Simulation summary

Within r²SCAN, the (001) YCo2Ge2 surface [I4/mmm, No. 139] (Ge termination above 2 Co) is found to have an E_vac − E_F of 4.72 eV.

Within r²SCAN, the (111) fluorite-type platinum dialuminide surface (Al termination above Pt) is found to have an E_vac − E_F of 4.19 eV.

the (100) PuMoB4 surface [Pbam, No. 55] (B (out of PuMoB2) termination above B, PuMoB (out of PuMoB2) and B) was studied in r²SCAN, where its E_vac − E_F equals 4.00 eV.

Within r²SCAN, the (101) ordered Hg0.2Cd0.8O surface [C2/m, No. 12] (HgCd4O5 termination above HgCd4O5) is found to have an E_vac − E_F of 4.91 eV.

the (10-11) Ti2AlN surface [R3m, No. 160] (Ti termination above N) was studied in r²SCAN, where its E_vac − E_F equals 3.47 eV.

Within r²SCAN, the (110) surface of LaPt4Ge12 [Im-3] (ending in Ge over 2 Ge) is found to have an E_vac − E_F of 4.24 eV.

The (100) surface of Cu5Sc5O13 [P1] (ending in O over Sc) was studied in r²SCAN, where its E_vac − E_F equals 6.38 eV.

the (10-14) Sr2RhRuO6 surface [R-3, No. 148] (a half layer of O termination above a half layer of O and Sr2RhRuO2) was studied in r²SCAN, where its E_vac − E_F equals 5.11 eV.

Within r²SCAN, the (11-20) Chevrel-phase Mo3S4 surface (S termination above MoS) is found to have an E_vac − E_F of 5.48 eV.

Within r²SCAN, the (10-11) hexagonal niobium diboride surface (B termination above Nb) is found to have an E_vac − E_F of 4.36 eV. Measurements on NbB2 (P6/mmm) find a work function of 3.65 eV (probably effective work function, thermionic emission).

Within r²SCAN, the (100) YMgCu4 surface [F-43m, No. 216] (2 Cu termination above Mg) is found to have an E_vac − E_F of 3.87 eV.

A (0001) slab of TiS (titanium(II) sulfide) [P-6m2, No. 187] (a half layer of S termination above Ti) was studied in r²SCAN, where its E_vac − E_F equals 5.02 eV.

the (111) Lu3SnC surface [Pm-3m, No. 221] (a half layer of C termination above Lu3Sn) was studied in r²SCAN, where its E_vac − E_F equals 4.19 eV.

Within r²SCAN, the (111) Ru2HfSi surface [Fm-3m, No. 225] (a half layer of Ru termination above Hf) is found to have an E_vac − E_F of 3.75 eV.

Within r²SCAN, the (0001) MgZr2 surface [R-3m, No. 166] (Zr termination above Zr) is found to have an E_vac − E_F of 4.22 eV.

the (111) Pr3Tl5 surface [Cmcm, No. 63] (Tl termination above Tl and Pr) was studied in r²SCAN, where its E_vac − E_F equals 3.77 eV.

the (101) PrNi2Ge2 surface [I4/mmm, No. 139] (Ni termination above Ge) was studied in r²SCAN, where its E_vac − E_F equals 4.82 eV.

Within r²SCAN, the (100) CaMg4Au surface [Pmma, No. 51] (CaMgAu termination above Mg) is found to have an E_vac − E_F of 3.39 eV.

The (001) surface of Zr2CuZn3 [Pmm2] (ending in Zn over Zr and Zn) was studied in r²SCAN, where its E_vac − E_F equals 4.65 eV.

The (111) surface of YScZnGa [F-43m] (ending in half a plane of Zn over Sc) was studied in r²SCAN, where its E_vac − E_F equals 3.65 eV.

The (110) surface of Al8Ge [I4/mmm] (ending in half a plane of Al2Ge over 3 Al) was studied in r²SCAN, where its E_vac − E_F equals 4.40 eV.

the (001) BaPd2As2 surface [P4/mmm, No. 123] (a half layer of Ba termination above As) was studied in r²SCAN, where its E_vac − E_F equals 1.97 eV.

Within r²SCAN, the (0001) La2In surface [P-6m2, No. 187] (La termination above LaIn) is found to have an E_vac − E_F of 2.24 eV.

Within r²SCAN, the (01-11) U2N2Se surface [P-3m1, No. 164] (N termination above U) is found to have an E_vac − E_F of 3.65 eV.